First-principles data

- Sc2MgRh4Al in P4/mmm: r²SCAN ⟨q_Bader⟩(Sc) 1.58 e, ⟨q_Bader⟩(Mg) 1.57 e, ⟨q_Bader⟩(Rh) -1.59 e, ⟨q_Bader⟩(Al) 1.64 e
- orthorhombic AlB₄Pu in Pbam, orthorhombic: r²SCAN ⟨q_Bader⟩(Pu) 1.37 e, ⟨q_Bader⟩(Al) 2.17 e, ⟨q_Bader⟩(B) -0.88 e
- monoclinic C₁₃H₉BrN₄ in Cc, monoclinic: r2SCAN+rVV10 ⟨q_Bader⟩(C) 0.09 e, ⟨q_Bader⟩(H) 0.08 e, ⟨q_Bader⟩(N) -0.45 e, ⟨q_Bader⟩(Br) -0.09 e
- ScCoRuP2 in I-4m2: r²SCAN ⟨q_Bader⟩(Sc) 1.62 e, ⟨q_Bader⟩(Co) 0.02 e, ⟨q_Bader⟩(Ru) -0.38 e, ⟨q_Bader⟩(P) -0.63 e
- trigonal Cs₂S₆Sb₂Sn in P3̄, trigonal: r2SCAN+rVV10 ⟨q_Bader⟩(Cs) 0.82 e, ⟨q_Bader⟩(Sn) 1.70 e, ⟨q_Bader⟩(Sb) 1.16 e, ⟨q_Bader⟩(S) -0.94 e
- rhombohedral HfMg₃Rh₄ in R3̄m, rhombohedral: r²SCAN ⟨q_Bader⟩(Mg) 1.59 e, ⟨q_Bader⟩(Hf) 1.65 e, ⟨q_Bader⟩(Rh) -1.60 e
- YAg8Ga4 in I4/mmm: r²SCAN ⟨q_Bader⟩(Y) 1.75 e, ⟨q_Bader⟩(Ag) -0.27 e, ⟨q_Bader⟩(Ga) 0.10 e
- monoclinic As₂Bi₃La₆Te in C2/m, monoclinic: r2SCAN+rVV10 ⟨q_Bader⟩(La) 1.58 e, ⟨q_Bader⟩(Bi) -1.55 e, ⟨q_Bader⟩(As) -1.76 e, ⟨q_Bader⟩(Te) -1.35 e
- monoclinic Co₂Ga₄La₃ in C2/m, monoclinic: r²SCAN ⟨q_Bader⟩(La) 1.30 e, ⟨q_Bader⟩(Co) -0.52 e, ⟨q_Bader⟩(Ga) -0.72 e
- rhombohedral Bi₂PaRb in R3̄m, rhombohedral: r2SCAN+rVV10 ⟨q_Bader⟩(Rb) 0.74 e, ⟨q_Bader⟩(Pa) 1.62 e, ⟨q_Bader⟩(Bi) -1.18 e
- orthorhombic Ga₂Hf₃Ir₂NiZn in Amm2, orthorhombic: r²SCAN ⟨q_Bader⟩(Hf) 1.72 e, ⟨q_Bader⟩(Ni) -0.90 e, ⟨q_Bader⟩(Ir) -1.98 e, ⟨q_Bader⟩(Zn) -0.14 e, ⟨q_Bader⟩(Ga) -0.07 e
- triclinic AsCs₂H₃O₈Se in P1̄, triclinic: r²SCAN ⟨q_Bader⟩(Cs) 0.92 e, ⟨q_Bader⟩(H) 0.65 e, ⟨q_Bader⟩(As) 2.80 e, ⟨q_Bader⟩(Se) 2.95 e, ⟨q_Bader⟩(O) -1.19 e
- monoclinic C₂ClLa₂ in C2/c, monoclinic: r²SCAN ⟨q_Bader⟩(La) 1.64 e, ⟨q_Bader⟩(C) -1.20 e, ⟨q_Bader⟩(Cl) -0.88 e
- Mg7Zn in I4/mmm: r²SCAN ⟨q_Bader⟩(Mg) 0.45 e, ⟨q_Bader⟩(Zn) -3.12 e
- monoclinic H₂Mn₃O₁₆P₄Sr₂ in P2₁/c, monoclinic: r2SCAN+U ⟨q_Bader⟩(Sr) 1.71 e, ⟨q_Bader⟩(Mn) 1.61 e, ⟨q_Bader⟩(H) 0.66 e, ⟨q_Bader⟩(P) 3.87 e, ⟨q_Bader⟩(O) -1.57 e
- rhombohedral CsI₈In₂K in R3̄, rhombohedral: r2SCAN+rVV10 ⟨q_Bader⟩(Cs) 0.86 e, ⟨q_Bader⟩(K) 0.84 e, ⟨q_Bader⟩(In) 1.15 e, ⟨q_Bader⟩(I) -0.50 e